tetragonal NbO(AsO<sub>4</sub>) (#85), neutral O vacancy, O-rich
functional: r2SCANh
E<sub>form</sub>: 2.60 eV

cubic SrPb<sub>3</sub>S<sub>4</sub> (#221), neutral S vacancy, S-rich
functional: r2SCAN+rVV10
E<sub>form</sub>: 2.47 eV

orthorhombic MgGeN<sub>2</sub> (#33), neutral N vacancy, N-rich
functional: r2SCANh
E<sub>form</sub>: 3.62 eV

tetragonal MnCoGa (#107), neutral Co vacancy, Co-rich
functional: r2SCAN
E<sub>form</sub>: 1.03 eV